DFT results

At the DFT-HSE06 level, tetragonal TlAuSe2 (space group P4/mbm, #127) shows a calculated least direct gap of 1.07 eV, a density of 8.17 g/cm³ and an energy above competing phases of 3 meV/atom.